Simulation summary

Within vdW-DF-C09, WO3 (Pm-3m) (remark: without LO-TO splitting) is found to have a highest optical phonon frequency at Γ of 591 cm^-1.
Within MACE-MPA-0 (machine-learned potential), TiSnTe (P3m1) (remark: without LO-TO splitting) is found to have a highest optical phonon frequency at Γ of 255 cm^-1.